compound, case, functional, remark, "ε(0/-1) − E_VBM, 4H-SiC [eV]"
missing Si atom near the SiO₂/4H-SiC(11̄00) interface, "on the 4H-SiC side, 1.9 Å from interface 1, site with 4 C nearest neighbors", DFT (r2SCAN), one site in one model; a metastable level in HSE06; the defect moves or rebonds away from this site; a broken-symmetry spin state; the same calculation in HSE06 missed its lab check, 1.79